Calculated properties

| Formula | Symmetry | Case | Theory | Remark | Result | experiment |
|---|---|---|---|---|---|---|
| (101) BaTiPt surface | P4/nmm | 11.6 Å film | DFT-PBEsol | - | density of states within about 0.2 eV of the Fermi level 1.306 states/eV per atom | - |
| TiO₂ | P6₃/mmc | - | GW (G0W0 from HSE06) | - | computed band gap 6.4 eV | TiO2 (phase not stated): band gap = 3.0 eV (bulk) |
| (10-10) VRu₃ surface | P6₃/mmc | 4.7 Å film | PET-MAD-S 1.6 (machine-learned potential) | - | surface energy 2.7 J/m2 | - |
| Si5C | P-4m2 | B substituting for C, 1 in 8 | DFT-HSE06 | doubtful | substitution energy -0.2 eV | - |
| Ti3W | Cmcm | (001) surface, 4.4 Å film | vdW-DF-cx | - | work function 4.1 eV | - |
| La₅AgPb₃ | P6₃/mcm | barium dopant on a lanthanum site (14-fold site), 1 in 20 | r²SCAN+SOC | - | density of states within about 0.4 eV of the Fermi level 0.908 states/eV per atom | - |
| (010) Cd₂HgO₃ surface | Imm2 | 16.2 Å film | DFT-PBEsol | doubtful: the gap is so narrow that the bands may be crossed or inverted | computed band gap 0.1 eV | - |
| YHSe2 | P21/m | sheet, 2 layers | r²SCAN+D3(BJ) | - | ionization energy 6.2 eV | - |
| Zr₂NiGe₂ | C2/m | iron dopant on a nickel site, 1 in 6 | DFT-r2SCAN | - | lattice constant a 9.894 Å; lattice constant b 3.954 Å; lattice constant c 9.710 Å; mean distance from the doped site to its 4 nearest neighbours 2.401 Å; change in volume per atom 0.080 % | - |
| La₃Pt₂Cu₂Ge₄ | Immm | neutral interstitial lanthanum, 33-atom cell, from the pure elements | PET-OMat-S (machine-learned potential) | - | defect formation energy 2.5 eV | - |
| Ag₃Cu₂Al₂ | R3m | nickel dopant on a copper site (next to 6 Ag and 6 Cu), 1 in 8 | DFT-PBEsol | - | density of states within about 0.4 eV of the Fermi level 0.333 states/eV per atom | - |
| AgBS₂ | - | (001) slab, about 9 Å thick (on the ordered crystal's own axes), with Se for the outermost S | HSE12 | - | ionization energy 6.8 eV | - |
| LaNiO3 | C2/c | (010) surface, 5.4 Å film | SevenNet-0 (machine-learned potential) | doubtful | surface energy 0.8 J/m2 | - |
| Zr₂PdSi₂ | P4/mbm | - | PBEsol+DMFT | - | largest lasting moment of a d shell in the paramagnet 0.000 μB; largest instantaneous moment of a d shell 0.799 μB | - |
| Nb₂Ge | I4/mcm | neutral vacant germanium site, 24-atom cell | DFT-r2SCAN | - | mean outward shift of the defect site's first shell of neighbours -0.092 Å; largest shift of a host atom 0.124 Å | - |
| (001) CaPdIn₂ surface | Cmcm | 11.6 Å film | r²SCAN+SOC | - | work function 4.1 eV | - |